NaZn2Ge2 (space group I4/mmm), +2% uniaxial strain along [001]; GGA-PBEsol (remark: without LO-TO splitting); top zone-centre optical mode 239 1/cm
rock-salt CaTe; r²SCAN (remark: without LO-TO splitting); top zone-centre optical mode 160 1/cm
TiAl3 (space group Cmmm); GGA-PBEsol (remark: without LO-TO splitting); top zone-centre optical mode 364 1/cm
PbZrN2 (space group P3m1); PET-MAD-S 1.6+D3(BJ) (machine-learned potential) (remark: without LO-TO splitting); top zone-centre optical mode 708 1/cm